DFT results

* CdCu₂GeTe₄ [I4̄2m], (102) face: DFT (r2SCAN) specific surface energy 0.37 J/m2
* AgSnTe₂ [P4/mmm], (102) face: r2SCAN+rVV10 specific surface energy 0.47 J/m2